| Formula | Case | Method | Initial-state Bader charge of Rh (no core hole) [e] | Bader charge on Rh in the core-hole state, including the charge of the hole [e] |
|---|---|---|---|---|
| bare (111)-oriented rhodium surface | surface Rh atom (bonded to H and 9 Rh, and to C and B of the adsorbate; 0.1 Å above the adsorbate-free surface's top heavy atom; one of 3 alike) beside intact adsorbed BMe3, at a coverage of 1.01/nm² | r²SCAN on r²SCAN+rVV10 geometries | 0.03 | -0.08 |